DFT results

Formula	Symmetry	System	Method	Remark	Result
Nb3Mo2Ru	Cmmm	-	phonons alone in r²SCAN, at 300 K	-	mean free path of electrons at 300 K in r2SCAN, with any correction for spin-orbit coupling 9.9 nm; phonon-limited resistivity at 300 K 13.06 μΩ cm
KAgSn3	I4mm	(102) surface	r²SCAN	-	surface energy 0.5 J/m²
Zr3CdO	Cmcm	-	r²SCAN	-	phonon-limited resistivity at 300 K along the best direction in r2SCAN, with any correction for spin-orbit coupling 26.83 μΩ cm
In2AlP3	Imm2	-	r²SCAN+rVV10	-	volume 24 Å³ per atom
CoSbS	P213	-	strained cells' stresses (r²SCAN+rVV10)	-	longitudinal modulus, as AMSET was given it 252 GPa
YGaTeO6	P-31c	temperature: 300, mass of: Y, mass: 24.3	Boltzmann equation in r²SCAN, with Y's mass set to 24.3	-	mean lattice thermal conductivity at 300 K by the Boltzmann equation in r2SCAN, with one element's mass changed 12.27 W/(m K); lattice thermal conductivity in its best direction at 300 K by the Boltzmann equation in r2SCAN, with one element's mass changed 13.60 W/(m K); lattice thermal conductivity in its worst direction at 300 K by the Boltzmann equation in r2SCAN, with one element's mass changed 9.61 W/(m K); ratio of the best direction's lattice thermal conductivity to the worst's at 300 K by the Boltzmann equation in r2SCAN, with one element's mass changed 1.42; mean lattice thermal conductivity with one isotope of each element at 300 K by the Boltzmann equation in r2SCAN, with one element's mass changed 12.41 W/(m K); mean width of the phonons, as a share of their frequency, at 300 K by the Boltzmann equation in r2SCAN, with one element's mass changed 1.35 %
SrVSe3	P21	-	HSE	-	calculated least direct gap 0.98 eV
AsTeSe4	C2/m	-	vdW-DF-cx	-	calculated band gap 0.0 eV
holmium scandate	Pnma	-	Boltzmann equation in r²SCAN	-	share of the lattice thermal conductivity that is tunnelling between modes at 300 K by the Boltzmann equation in r2SCAN 17.25 %; ratio of the best direction's lattice thermal conductivity to the worst's at 300 K by the Boltzmann equation in r2SCAN 1.03; lattice thermal conductivity in r2SCAN at 300 K in the worst direction 2.85 W/(m K); mean width of the phonons, as a share of their frequency, at 300 K by the Boltzmann equation in r2SCAN 4.23 %; mean lattice thermal conductivity at 300 K by the Boltzmann equation in r2SCAN 2.88 W/(m K)
Tl3F5	Pnma	-	r²SCAN0	without LO-TO splitting	highest zone-center phonon 516 cm⁻¹
FeIr5	C2/m	-	r²SCAN	-	magnetic moment 0.0 μB per atom
ZnAlSbTe	Pmn21	temperature: 600, bands: hse06, carriers: holes, doping: 19	phonons at Γ and the response to a field (r²SCAN+rVV10)	-	static permittivity, as AMSET was given it 11.1; polar phonon's effective energy 29 meV